DFT results

- quartz-type germanium dioxide, Y atom occupying a Ge lattice site (YGe), charge 0, spin 1/2, about C1 symmetry, nucleus: O with 1 Ge at 1.70 Å and 1 Y at 2.08 Å, 2.87 Å from the atom with the most spin: DD-PBE0 on HSE06 geometries (remark: a lower, rearranged state exists) ¹⁷O isotropic hyperfine coupling constant -9.33 MHz, axial component of the ¹⁷O hyperfine tensor, (A∥ − A_iso)/2 -5.64 MHz, e²qQ/h for ¹⁷O -5.97 MHz, local spin population from Voronoi analysis 0.030 electrons
- monoclinic HfO2 (P21/c), vanadium (V, which isn't a vacancy) on Hf's site, charge -1, spin 1, about C1 symmetry, nucleus: O with 3 Hf at 2.12 to 2.22 Å and 1 V at 2.15 Å, 2.15 Å from the atom with the most spin: PBEsol on HSE06 geometries ¹⁷O isotropic hyperfine coupling constant 1.99 MHz, axial component of the ¹⁷O hyperfine tensor, (A∥ − A_iso)/2 -1.47 MHz, e²qQ/h for ¹⁷O -1.20 MHz, local spin population from Voronoi analysis 0.015 electrons
- monoclinic zirconia (P2_1/c), F-La pair (FO–LaZr), charge +1, spin 1/2, on the O site with 3 Zr at a mean 2.09 Å, about C1 symmetry, nucleus: O with 1 O at 2.10 Å and 4 Zr at 2.22 to 2.47 Å, 2.1 Å from the atom with the most spin: r²SCAN on HSE06 geometries (remark: a lower, rearranged state exists; in a test radical the isotropic part was over 25% off the all-electron value) ¹⁷O isotropic hyperfine coupling constant -90.7 MHz, axial component of the ¹⁷O hyperfine tensor, (A∥ − A_iso)/2 -70.0 MHz
- α-alumina (R-3c), Ga-La pair (GaAl–LaAl), charge +2, spin 1, about C1 symmetry, nucleus: O with 4 Al at 1.85 to 2.00 Å, 2.51 Å from the atom with the most spin: r²SCAN on HSE06 geometries (remark: in a test radical the isotropic part was over 25% off the all-electron value) ¹⁷O isotropic hyperfine coupling constant -5.28 MHz, axial component of the ¹⁷O hyperfine tensor, (A∥ − A_iso)/2 -5.96 MHz
- MgO (Fm-3m), Ga on Mg's site next to Ti on Mg's site, charge -1, spin 1, about C2v symmetry, nucleus: O with 5 Mg at 2.08 to 2.12 Å and 1 Ti at 2.28 Å, 2.28 Å from the atom with the most spin, mean of 2 alike: DD-PBE0 on HSE06 geometries ¹⁷O isotropic hyperfine coupling constant 1.00 MHz, axial component of the ¹⁷O hyperfine tensor, (A∥ − A_iso)/2 -0.98 MHz, e²qQ/h for ¹⁷O -0.45 MHz, local spin population from Voronoi analysis 0.019 electrons
- ordered Hf0.5Zr0.5O2 (Pc), Ta-O pair (Ta_Hf–O_i), polar orthorhombic phase, Hf and Zr in alternate (001) planes, charge -2, spin 1/2, about C1 symmetry, nucleus: O with 2 Zr at 2.01 to 2.17 Å and 1 Ta at 2.10 Å, 2.1 Å from the atom with the most spin: r²SCAN on HSE06 geometries (remark: in a test radical the isotropic part was over 25% off the all-electron value) ¹⁷O isotropic hyperfine coupling constant -2.48 MHz, axial component of the ¹⁷O hyperfine tensor, (A∥ − A_iso)/2 -4.32 MHz
- cubic yttrium oxide (Ia-3), Ge-Si pair (GeY–SiY), charge +1, spin 1/2, on the Y site with 6 O at a mean 2.28 Å and the Y site with 6 O at a mean 2.28 Å, about C1 symmetry, nucleus: O with 3 Y at 2.17 to 2.24 Å, 2.59 Å from the atom with the most spin, the higher in isotropic coupling's size of 2 such: DD-PBE0 on HSE06 geometries (remark: this charge is never the stable one) ¹⁷O isotropic hyperfine coupling constant -45.2 MHz, axial component of the ¹⁷O hyperfine tensor, (A∥ − A_iso)/2 -11.0 MHz, e²qQ/h for ¹⁷O -2.06 MHz, local spin population from Voronoi analysis 0.082 electrons
- hafnon (hafnium silicate), P-Ti pair (PSi–TiHf), charge -1, spin 1, about Cs symmetry, nucleus: O with 1 P at 1.51 Å and 1 Hf at 2.13 Å, 2.73 Å from the atom with the most spin: HSE06 ¹⁷O isotropic hyperfine coupling constant -13.8 MHz, axial component of the ¹⁷O hyperfine tensor, (A∥ − A_iso)/2 -1.18 MHz, e²qQ/h for ¹⁷O -6.09 MHz, asymmetry parameter η 0.16, local spin population from Voronoi analysis 0.026 electrons, spin-up minus spin-down s occupation in the atom's PAW sphere 0.003 electrons